Computed values

Compound; System; Method; Remark; Result
reaction Ru(Me-amd)2* → Ru(CH3NC(CH3)NCH2)(Me-amd)* + H* on Al/Ru-terminated RuAl(110); Me-amd: N,N'-dimethylacetamidinate; harmonic transition-state theory on rev-vdW-DF2; this method missed its lab check on barriers; "log10(kf/s⁻¹) at 200 °C 7.6; log10(kf/s⁻¹) at 300 °C 8.5; log10(kf/s⁻¹) at 400 °C 9.1; log10 of the reverse rate constant in s⁻¹ at 300 °C, per site at unit coverages 4.9"
*CH3C(O)CHCCCH → *CH2C(O)CHCCCH + *H over Rh(100); -; harmonic transition-state theory on rev-vdW-DF2; this method missed its lab check on barriers; "log10(kf/s⁻¹) at 200 °C 9.4; log10(kf/s⁻¹) at 300 °C 10.0; log10(kf/s⁻¹) at 400 °C 10.3; log10 of the reverse rate constant in s⁻¹ at 300 °C, per site at unit coverages 7.7"
Ru(0001) surface step N2H4(a) → NH2NH(a) + H(a) (1.9 MeCp/nm² preadsorbed); A = 1.59 nm²; harmonic transition-state theory on r²SCAN+rVV10//rev-vdW-DF2; the same calculation in rev-vdW-DF2 missed its lab check on clean surfaces' barriers; "log10(kf/s⁻¹) at 200 °C 7.8; log10(kf/s⁻¹) at 300 °C 8.6; log10(kf/s⁻¹) at 400 °C 9.3; log10 of the reverse rate constant in s⁻¹ at 300 °C, per site at unit coverages -0.9"
CH3CCH* → CH3CC* + H* on the Al-terminated NiAl(100) surface; -; harmonic transition-state theory on rev-vdW-DF2; this method missed its lab check on barriers; "log10(kf/s⁻¹) at 200 °C 1.0; log10(kf/s⁻¹) at 300 °C 3.2; log10(kf/s⁻¹) at 400 °C 4.7; log10 of the reverse rate constant in s⁻¹ at 300 °C, per site at unit coverages 5.3; log10 of the reaction probability per gas-surface collision at 300 °C 0.0"
reaction Ir(MeCp)(cod)* → Ir(MeCp)* + cod* on Ir(211) precovered with 7.7 NH per nm²; 1.82 nm² cell, cod: 1,5-cyclooctadiene; harmonic transition-state theory on rev-vdW-DF2; "this method missed its lab check on clean surfaces' barriers; DFT didn't follow the whole path; may be too fast, as any rise to the separated fragments isn't counted"; "log10(kf/s⁻¹) at 200 °C -3.4; log10(kf/s⁻¹) at 300 °C -0.4; log10(kf/s⁻¹) at 400 °C 1.7; log10 of the reactive sticking coefficient at 300 °C, neglecting site blocking by the layer -9.9"
reaction MoCp2Cl2* → MoCp2Cl* + Cl* on Mo(110) precovered with 6.8 Cl per nm²; A = 1.75 nm²; harmonic transition-state theory on RPBE//rev-vdW-DF2; "an adsorbed state may be short-lived; no saddle, as the path falls straight to the products; may be too fast, as any rise to the separated fragments isn't counted; the reactant is unbound in this method, so this means little"; "log10(kf/s⁻¹) at 200 °C 11.7; log10(kf/s⁻¹) at 300 °C 11.8; log10(kf/s⁻¹) at 400 °C 11.9"